{"compound": "surface obtained by adsorbing 7.8 HCl per nm² on the bare (101) face of anatase TiO2", "system": "surface area of 1.16 nm² per cell", "method": "r2SCAN+rVV10", "remark": "a rebuilt layer, which a real surface needn't reach; from a provisional projection", "ICOHP_avg,after of retained O–Ti back bonds for surface O coordinated by 1 added H [eV]": -3.94}